Simulation summary

compound & system & functional & remark & result \\
\hline
In$_{2}$O$_{3}$:Mo (Ia-3, [Mo] = 9.5×10²⁰ cm⁻³, 3.12% of In sites) & periodic array of neutral dopants, site beside 6 O, at the undoped r2SCAN lattice, site symmetry -3, no spin-orbit coupling & DFT (r2SCAN) & not checked against measurements; another form is close in energy, and other methods may prefer it; dopant states pin the Fermi level, so the carrier count is an estimate & Ω$_{cell}$ × rms electron–dopant matrix element M$_{kk}$′ for k and k′ 0.62 Å⁻¹ apart at 1.21 eV from the band edge 58 eV Å³ \\
Zn$_{2}$SnO$_{4}$ (P$_{4122}$) with 12.5% Ti substitution for Sn (1.5×10²¹ cm⁻³) & periodic array of neutral dopants, at the undoped r2SCAN lattice, no spin-orbit coupling & TASK on r²SCAN geometries & not checked against measurements & Ω$_{cell}$ × rms electron–dopant matrix element M$_{kk}$′ for k and k′ 0.81 Å⁻¹ apart at 1.69 eV from the band edge 59 eV Å³ \\
InAs (F-43m) with N on 6.25% of the As sites (1.1×10²¹ cm⁻³) & periodic array of neutral dopants, at the undoped r2SCAN+rVV10 lattice, no spin-orbit coupling & LAK on r²SCAN geometries & not checked against measurements & Ω$_{cell}$ × rms electron–dopant matrix element M$_{kk}$′ for k and k′ 1.03 Å⁻¹ apart at 1.19 eV from the band edge 130 eV Å³ \\
C-doped BP (F-43m, 3.12% of B sites substituted, 1.3×10²¹ cm⁻³) & periodic array of neutral dopants, at the undoped r2SCAN lattice, no spin-orbit coupling & TASK on r²SCAN geometries & not checked against measurements & Ω$_{cell}$ × rms electron–dopant matrix element M$_{kk}$′ for k and k′ 0.69 Å⁻¹ apart at 0.04 eV from the band edge 57 eV Å³ \\
InAs:Al (F-43m, N_Al = 5.6×10²⁰ cm⁻³, 3.12% of In sites) & periodic array of neutral dopants, at the undoped r2SCAN+rVV10 lattice, no spin-orbit coupling & TASK on r²SCAN geometries & not checked against measurements & Ω$_{cell}$ × rms electron–dopant matrix element M$_{kk}$′ for k and k′ 0.90 Å⁻¹ apart at 1.27 eV from the band edge 38 eV Å³ \\
rhombohedral (R3m) InGaZnO$_{4}$ in which 6.25% of the Ga is replaced by B ([B] = 7.7×10²⁰ cm⁻³) & crystal with Ga and Zn in separate layers, periodic array of neutral dopants, at the undoped r2SCAN lattice, site symmetry m, no spin-orbit coupling & TASK on r²SCAN geometries & not checked against measurements & Ω$_{cell}$ × rms electron–dopant matrix element M$_{kk}$′ for k and k′ 0.60 Å⁻¹ apart at 1.09 eV from the band edge 20 eV Å³ \\
Se-doped GaP (F-43m, 6.25% of P sites substituted, 1.5×10²¹ cm⁻³) & periodic array of neutral dopants, at the undoped r2SCAN lattice, no spin-orbit coupling & TASK on r²SCAN geometries & not checked against measurements & Ω$_{cell}$ × rms electron–dopant matrix element M$_{kk}$′ for k and k′ 1.15 Å⁻¹ apart at 0.03 eV from the band edge 100 eV Å³ \\
α-Ga$_{2}$O$_{3}$ (R-3c) doped with Zr on 3.12% of the Ga sites (1.3×10²¹ cm⁻³) & periodic array of neutral dopants, at the undoped r2SCAN lattice, no spin-orbit coupling & LAK on r²SCAN geometries & not checked against measurements & Ω$_{cell}$ × rms electron–dopant matrix element M$_{kk}$′ for k and k′ 0.70 Å⁻¹ apart at 1.31 eV from the band edge 45 eV Å³ \\
wurtzite CdSe (P6₃mc) in which 2.78% of the Se sites hold Cl, a dopant density of 4.9×10²⁰ cm⁻³ & periodic array of neutral dopants, at the undoped r2SCAN+rVV10 lattice, no spin-orbit coupling & HSE06 on r²SCAN geometries & not checked against measurements & Ω$_{cell}$ × rms electron–dopant matrix element M$_{kk}$′ for k and k′ 0.45 Å⁻¹ apart at 0.98 eV from the band edge 53 eV Å³ \\
α-Ga$_{2}$O$_{3}$ (R-3c) doped with Si on 6.25% of the Ga sites (2.6×10²¹ cm⁻³) & periodic array of neutral dopants, at the undoped r2SCAN lattice, no spin-orbit coupling & LAK on r²SCAN geometries & not checked against measurements & Ω$_{cell}$ × rms electron–dopant matrix element M$_{kk}$′ for k and k′ 0.86 Å⁻¹ apart at 1.91 eV from the band edge 25 eV Å³ \\
In2O3 (Ia-3) with Ti on 1.56% of the In sites (4.8×10²⁰ cm⁻³) & periodic array of neutral dopants, site beside 6 O, at the undoped r2SCAN lattice, site symmetry 2, no spin-orbit coupling & DFT (r2SCAN) & not checked against measurements; another form is close in energy, and other methods may prefer it & Ω$_{cell}$ × rms electron–dopant matrix element M$_{kk}$′ for k and k′ 0.54 Å⁻¹ apart at 0.99 eV from the band edge 83 eV Å³ \\
AlN (P63mc) with Ga on 2.78% of the Al sites (1.3×10²¹ cm⁻³) & periodic array of neutral dopants, at the undoped r2SCAN lattice, no spin-orbit coupling & TASK on r²SCAN geometries & not checked against measurements & Ω$_{cell}$ × rms electron–dopant matrix element M$_{kk}$′ for k and k′ 0.63 Å⁻¹ apart at 0.80 eV from the band edge 31 eV Å³ \\